r2SCAN with a full core hole predicts that an O atom (neighbours In at 2.09 Å (which has 3 O), In at 2.20 Å (5 O), In at 2.30 Å (6 O); 3.23 Å from the defect) at an O vacancy (charge 0; the missing O was bonded to 3 In and 1 Ga; nearest metals In at 1.5 Å, In at 2.1 Å, In at 2.4 Å, Ga at 2.8 Å and In at 3.7 Å) in amorphous InGaZnO4 (cooled at 270 K/ps) (1 eV broadening, energy scale calibrated to ZnO's measured peak) (remark: not checked against measurements; a learned potential made the glass) has an O K-edge absorption intensity at the top of peak 1 of 3 (as a cross section) of 0.83 Mb, an O K-edge absorption cross section at the 2nd of 3 peaks of 0.70 Mb and an oxygen K-edge X-ray absorption cross section at peak 3 of 3 of 0.46 Mb.